First-principles data

MoCrNi2 (P4/mmm), +2.4% biaxial strain in the (001) plane | PBEsol+SOC (remark: doubtful) | density of states within about 0.2 eV of the Fermi level: 1.242 states/eV per atom | mean Fermi velocity: 2.879 10⁵ m/s
Ga2SrZn2 (No. 129) | DFT-PBE | density: 5.684 g/cm³ | mean distance to the nearest neighbour: 2.744 Å | lattice constant a: 4.359 Å | lattice constant c: 11.00 Å | mean distance from the Sr site to its 16 nearest neighbours: 3.424 Å